Calculated properties

Within r²SCAN, HfZr3Sn4S16 [P2/m] is found to have a theoretical band gap of 0.70 eV.

Within PBE, HfTiSi4 [F222] is found to have an energy of formation of -0.50 eV per atom.

Within PBEsol0, the (010) surface of YSc2In2N5 [Imm2] (4.6 Å film) is found to have an ionization potential of 4.83 eV.

Within r²SCAN, the TiVO4 (100) surface [I-4m2] (3.8 Å thick film) is found to have an ionization potential of 5.03 eV.

A B substitutional on C (BC) in Na2PdC2 [P-3m1] (1 in every 12, with -2% equibiaxial strain parallel to (0001) in the ordered crystal's frame) was studied in SCAN, where its net spin moment of the cell equals 1 μB and its largest spin moment on one atom equals 0.282 μB.

The (11-20) surface of BaAgBi [P63/mmc] (9.8 Å film) was studied in PBE, where its ionization potential equals 3.48 eV.

Within r²SCAN, the pyrite-type PdSe2 (001) surface (12.7 Å thick film) is found to have a density of states within about 0.2 eV of the Fermi level of 0.389 states/eV per atom.

Within PET-OMat-S (machine-learned potential), the Ga3Al2P5 (010) surface [Cm] (7.7 Å thick film) is found to have a surface energy of 0.81 J/m².

Within MACE-MPA-0 (machine-learned potential), Ba2ZrSnO6 [Fm-3m] is found to have a shear modulus (Hill average) of 83.54 GPa, a Young's modulus (Hill average) of 209.2 GPa, an energy of mixing from BaZrO3 and BaSnO3 in the Pm-3m structure of -26.53 meV/atom, a Poisson's ratio (Hill average) of 0.252, a longitudinal speed of sound in a polycrystal of 6.263 km/s and a transverse speed of sound in a polycrystal of 3.606 km/s.

A B substitutional on N (BN) (site 1 of 2) in Hf4CN3 [R-3m] (8.33% B doping) was studied in PBEsol, where its lattice constant a equals 3.212 Å, its lattice constant c equals 31.41 Å, its mean distance from the doped site to its 6 nearest neighbours equals 2.285 Å and its change in volume per atom equals 1.202 %.

TaNbN2 [Pmm2] was studied in r²SCAN, where its density of states within about 0.2 eV of the Fermi level equals 0.043 states/eV per atom.

Within PBEsol, a (0001) film of Ag (about 10 Å thick, with Au for the outermost Ag) is found to have a mean distance to the nearest neighbour of 2.853 Å, a height between the outermost atoms of 7.079 Å and a distance from a replaced site to the nearest atom of the rest of the film of 2.902 Å.